First-principles data

Fe<sub>5</sub>Na<sub>3</sub>O<sub>9</sub> [C2/c] by a learned potential, on slabs that it relaxed and DFT didn't → weighted surface energy ⟨γ⟩ from the Wulff construction (slabs optimised with an ML potential, not with DFT) 1.02 J m⁻², area fraction of the dominant facet family in the Wulff shape (MLIP-relaxed slabs, no DFT relaxation) 24 %, equilibrium morphology flatness from MLFF-optimised slabs without DFT re-optimisation 1.34, Wulff shape elongation (MLIP-relaxed slabs, no DFT relaxation) 1.16, sphericity of the equilibrium crystal shape from slabs relaxed with a machine-learning potential rather than DFT 0.91
Ba<sub>3</sub>Ir<sub>2</sub>O<sub>7</sub> [I4/mmm] by a learned potential, on slabs that it relaxed and DFT didn't → weighted surface energy ⟨γ⟩ from the Wulff construction (slabs optimised with an ML potential, not with DFT) 0.83 J m⁻², area fraction of the dominant facet family in the Wulff shape (MLIP-relaxed slabs, no DFT relaxation) 50 %, equilibrium morphology flatness from MLFF-optimised slabs without DFT re-optimisation 1.86, Wulff shape elongation (MLIP-relaxed slabs, no DFT relaxation) 1, sphericity of the equilibrium crystal shape from slabs relaxed with a machine-learning potential rather than DFT 0.83
B<sub>2</sub>Fe<sub>2</sub>Ta [I4/mmm] by a learned potential, on slabs that it relaxed and DFT didn't → weighted surface energy ⟨γ⟩ from the Wulff construction (slabs optimised with an ML potential, not with DFT) 3.236 J m⁻², area fraction of the dominant facet family in the Wulff shape (MLIP-relaxed slabs, no DFT relaxation) 39 %, equilibrium morphology flatness from MLFF-optimised slabs without DFT re-optimisation 1, Wulff shape elongation (MLIP-relaxed slabs, no DFT relaxation) 1.07, sphericity of the equilibrium crystal shape from slabs relaxed with a machine-learning potential rather than DFT 0.96
columbite manganese niobate by a learned potential, on slabs that it relaxed and DFT didn't → weighted surface energy ⟨γ⟩ from the Wulff construction (slabs optimised with an ML potential, not with DFT) 1.19 J m⁻², area fraction of the dominant facet family in the Wulff shape (MLIP-relaxed slabs, no DFT relaxation) 32 %, equilibrium morphology flatness from MLFF-optimised slabs without DFT re-optimisation 1.09, Wulff shape elongation (MLIP-relaxed slabs, no DFT relaxation) 1.09, sphericity of the equilibrium crystal shape from slabs relaxed with a machine-learning potential rather than DFT 0.949
Hf3Zr9O4 [R32], face: (0 0 1) by a learned potential, on slabs that it relaxed and DFT didn't → weighted surface energy ⟨γ⟩ from the Wulff construction (slabs optimised with an ML potential, not with DFT) 2.13 J m⁻², area fraction of the dominant facet family in the Wulff shape (MLIP-relaxed slabs, no DFT relaxation) 54 %, equilibrium morphology flatness from MLFF-optimised slabs without DFT re-optimisation 1, Wulff shape elongation (MLIP-relaxed slabs, no DFT relaxation) 1.04, sphericity of the equilibrium crystal shape from slabs relaxed with a machine-learning potential rather than DFT 0.96, relative area of the {001} form in the equilibrium morphology (slabs optimised with a machine-learning force field, not by DFT) 10 %
Ba2V2O7 [P-1] by a learned potential, on slabs that it relaxed and DFT didn't → weighted surface energy ⟨γ⟩ from the Wulff construction (slabs optimised with an ML potential, not with DFT) 0.56 J m⁻², area fraction of the dominant facet family in the Wulff shape (MLIP-relaxed slabs, no DFT relaxation) 30 %, equilibrium morphology flatness from MLFF-optimised slabs without DFT re-optimisation 1.08, Wulff shape elongation (MLIP-relaxed slabs, no DFT relaxation) 1.038, sphericity of the equilibrium crystal shape from slabs relaxed with a machine-learning potential rather than DFT 0.85
Nb<sub>3</sub>Si [I-4] by a learned potential, on slabs that it relaxed and DFT didn't → weighted surface energy ⟨γ⟩ from the Wulff construction (slabs optimised with an ML potential, not with DFT) 2.764 J m⁻², area fraction of the dominant facet family in the Wulff shape (MLIP-relaxed slabs, no DFT relaxation) 13 %, equilibrium morphology flatness from MLFF-optimised slabs without DFT re-optimisation 1, Wulff shape elongation (MLIP-relaxed slabs, no DFT relaxation) 1.02, sphericity of the equilibrium crystal shape from slabs relaxed with a machine-learning potential rather than DFT 0.98
zirconium dodecaboride (ZrB<sub>12</sub>) [Fm-3m] by a learned potential, on slabs that it relaxed and DFT didn't → weighted surface energy ⟨γ⟩ from the Wulff construction (slabs optimised with an ML potential, not with DFT) 3.14 J m⁻², area fraction of the dominant facet family in the Wulff shape (MLIP-relaxed slabs, no DFT relaxation) 43 %, equilibrium morphology flatness from MLFF-optimised slabs without DFT re-optimisation 1, Wulff shape elongation (MLIP-relaxed slabs, no DFT relaxation) 1, sphericity of the equilibrium crystal shape from slabs relaxed with a machine-learning potential rather than DFT 0.97